DFT results

Formula; System; Functional; Remark; Energy to transfer that O atom into the electrode [eV]
short-circuited CoSi2(001)/ZrO2(001)/CoSi2(001) capacitor with a ferroelectric Pca2_1 film and Co-terminated electrodes; 8 cation planes thick, fluorite-type CoSi2 strained to fit the film, abrupt single-domain model, polarization counted from cubic fluorite, polarized from bottom to top, with one O moved from the film's outermost layer into the electrode at the bottom interface, one per 53 Å², neutral cell; LDA on r2SCAN+rVV10 geometries; the same calculation in r2SCAN+rVV10 missed its lab check; 2.18
short-circuited MoSi2(001)/HfO2(001)/MoSi2(001) capacitor with a ferroelectric Pca2_1 film and Si-terminated electrodes; 8 cation planes thick, tetragonal MoSi2 strained to fit the film, abrupt single-domain model, polarization counted from cubic fluorite, polarized from bottom to top, with one O moved from the film's outermost layer into the electrode at the bottom interface, one per 52 Å², neutral cell; LDA on r2SCAN+rVV10 geometries; the same calculation in r2SCAN+rVV10 missed its lab check; 3.42
ferroelectric o-phase (Pca21) Hf0.5Zr0.5O2 (001) layer between two grounded Pd (110) contacts; 8 cation planes thick, ordered alloy, fcc Pd strained to fit the film, abrupt single-domain model, polarization counted from cubic fluorite, polarized from bottom to top, with one O moved from the film's outermost layer into the electrode at the bottom interface, one per 79 Å², neutral cell; LDA on r2SCAN+rVV10 geometries; "the same calculation in r2SCAN+rVV10 missed its lab check; an electrode reconstructed; the defect may be spread over several sites; includes a slide or shear of the stack"; 2.62